Simulation summary

formula, space group, method, electron band mass [mₑ]
Tl3B2Ta2NbO12, "Amm2, #38", r²SCAN, 0.73
rubidium cadmium tribromide (RbCdBr3), "Pm-3m, #221", LDA, 0.14